Simulation summary

According to r2SCAN meta-GGA, orthorhombic SrRhAg (Imma) has a shear modulus μ of 31.6 GPa, a Young's modulus E of 84.2 GPa, a Poisson's ratio ν of 0.33, a mass per unit volume of 7.93 g cm⁻³, a K of 84.1 GPa and a universal anisotropy index A^U of 0.47.
At the r2SCAN meta-GGA level, BaIn2O4 (P21/m) shows a shear modulus μ of 43.0 GPa, a Young's modulus E of 114 GPa, a Poisson's ratio ν of 0.33, a mass per unit volume of 6.50 g cm⁻³, a K of 110 GPa and a universal anisotropy index A^U of 0.93.